DFT results

SnCaRb2Br6 (P2_1/c, #14) by r2SCAN+rVV10 -> formation energy -1.75 eV/atom
Y2Rh5Ge2Bi (P4/mbm, #127) by r2SCAN -> formation energy -0.76 eV/atom
EuLiPS4 (I4_1/acd, #142) by r2SCAN -> formation energy -1.29 eV/atom
SnPdPt2 (P4/mmm, #123) by r2SCAN -> formation energy -0.45 eV/atom
MgLiRbO2 (C2/m, #12) by r2SCAN -> formation energy -2.10 eV/atom
Co5Ge3 (Cmcm, #63) by r2SCAN -> formation energy 0.05 eV/atom
ZrU3C4 (P2/c, #13) by r2SCAN -> formation energy -0.43 eV/atom
SnGa2Y2 (Cmmm, #65) by r2SCAN -> formation energy -0.73 eV/atom
ScCuZn2 (Fm-3m) by r2SCAN -> formation energy -0.28 eV/atom
ScMn4B4 (P42/n) by r2SCAN -> formation energy -0.35 eV/atom
SnMn4S8 (R-3m, #166) by r2SCAN -> formation energy -0.75 eV/atom
La2Co2Br (P-6m2) by r2SCAN -> formation energy -0.73 eV/atom